Computed values

## MgMn6(PO4)6 (P1)
r2SCAN+U results
shortest P–O bond length: 1.49 angstrom
shortest Mn–O bond length: 1.87 angstrom
shortest Mg–O bond length: 1.95 angstrom

## Li1 P2 Se6 V1 (C2)
r2SCAN+rVV10 results
d_NN(P–P): 2.19 angstrom
shortest P–Se bond length: 2.20 angstrom
shortest V–Se bond length: 2.58 angstrom
shortest Li–Se bond length: 2.72 angstrom

## Au1 Bi2 Sn3 Sr3 (P-62m)
r2SCAN+rVV10 results
shortest Au–Sn bond length: 2.96 angstrom
shortest Sr–Au bond length: 3.27 angstrom
shortest Sn–Bi bond length: 3.32 angstrom

## Au2 Ni1 Sb6 (P-31m)
r2SCAN+rVV10 results
shortest Ni–Sb bond length: 2.60 angstrom
shortest Au–Sb bond length: 2.77 angstrom

## Ba1 Na2 Np2 O7 (I4/mmm)
r2SCAN+U results
shortest Np–O bond length: 1.99 angstrom
shortest Na–O bond length: 2.32 angstrom
shortest Ba–O bond length: 2.94 angstrom

## Ni8 Ru1 Se8 (Fm-3m)
r2SCAN results
shortest Ni–Se bond length: 2.29 angstrom
shortest Ru–Se bond length: 2.49 angstrom

## Cd1 In1 P2 Rb1 (C2/m)
r2SCAN+rVV10 results
shortest In–P bond length: 2.54 angstrom
shortest Cd–P bond length: 2.58 angstrom
shortest Rb–P bond length: 3.38 angstrom

## Li2IrCuH6 (P-3m1)
r2SCAN results
shortest Ir–H bond length: 1.67 angstrom
shortest Cu–H bond length: 1.97 angstrom
shortest Li–H bond length: 2.12 angstrom

## Sr2CaWO6 (Pmmn)
r2SCAN results
shortest W–O bond length: 1.88 angstrom
shortest Ca–O bond length: 2.23 angstrom
shortest Sr–O bond length: 2.60 angstrom

## Al1 Cr1 Fe1 W1 (F-43m)
r2SCAN results
shortest Cr–Al bond length: 2.57 angstrom
shortest W–Cr bond length: 2.57 angstrom
shortest W–Fe bond length: 2.57 angstrom

## ScHf2Fe (Cmcm)
r2SCAN results
shortest Hf–Fe bond length: 2.61 angstrom
shortest Sc–Fe bond length: 2.74 angstrom

## F5 Pu1 Rb1 (P-1)
r2SCAN+U results
shortest Pu–F bond length: 2.15 angstrom
shortest Rb–F bond length: 2.82 angstrom

## Ba1 Ca1 Ge2 (Pnma)
r2SCAN results
d_NN(Ge–Ge): 2.60 angstrom
shortest Ca–Ge bond length: 2.95 angstrom
shortest Ba–Ge bond length: 3.52 angstrom

## Co2 Rh3 (C2/m)
r2SCAN results
d_NN(Co–Co): 2.51 angstrom
shortest Co–Rh bond length: 2.54 angstrom

## Cl6 Cs2 K1 Pu1 (P2_1/c)
r2SCAN+U results
shortest Pu–Cl bond length: 2.72 angstrom
shortest K–Cl bond length: 3.05 angstrom
shortest Cs–Cl bond length: 3.51 angstrom

## Tl3Cr2Cl7 (I4/mmm)
r2SCAN+U+rVV10 results
shortest Cr–Cl bond length: 2.46 angstrom
shortest Tl–Cl bond length: 3.14 angstrom

## Au3 Cu1 In1 (Pmmn)
r2SCAN results
shortest Cu–Au bond length: 2.60 angstrom
shortest Au–In bond length: 2.79 angstrom

## Y3TcO7 (C2221)
r2SCAN results
shortest Tc–O bond length: 1.87 angstrom
shortest Y–O bond length: 2.21 angstrom

## Cl10 Cu3 K4 (I4/mmm)
r2SCAN+U results
shortest Cu–Cl bond length: 2.33 angstrom
shortest K–Cl bond length: 3.15 angstrom

## Cl8 Co2 K3 Na1 (P-3m1)
r2SCAN+U+rVV10 results
shortest Co–Cl bond length: 2.22 angstrom
shortest Na–Cl bond length: 2.66 angstrom
shortest K–Cl bond length: 2.94 angstrom

## Ca1 Ga1 Y1 (Pnma)
r2SCAN results
shortest Y–Ga bond length: 2.97 angstrom
shortest Ca–Ga bond length: 3.15 angstrom

## Cu2 Mg1 Mn1 S4 (I-42m)
r2SCAN results
shortest Cu–S bond length: 2.28 angstrom
shortest Mn–S bond length: 2.30 angstrom
shortest Mg–S bond length: 2.45 angstrom

## Cl8 Li2 Mn3 (Cmce)
r2SCAN+U results
shortest Li–Cl bond length: 2.36 angstrom
shortest Mn–Cl bond length: 2.50 angstrom

## La1 O3 Ti1 (R-3c)
r2SCAN+U results
shortest Ti–O bond length: 2.04 angstrom
shortest La–O bond length: 2.41 angstrom